First-principles data

HSE06 hybrid DFT predicts that C on B's site next to Mg on B's site in h-BN (space group P63/mmc) (at the measured lattice, charge -1, spin 1/2, about C1 symmetry, nucleus: B with 3 N at 1.38 to 1.51 Å, 2.59 Å from the atom with the most spin) (remark: this charge is never the stable one; in a test radical the isotropic part was over 25% off the all-electron value) has a smallest-magnitude ¹¹B A-tensor principal component of 0.18 MHz, a middle ¹¹B hyperfine tensor eigenvalue (ordered by magnitude) of 1.68 MHz, a largest-magnitude principal value of the ¹¹B hyperfine tensor of 6.83 MHz and a core spin-polarisation contribution to the ¹¹B Fermi contact term of -3.33 MHz.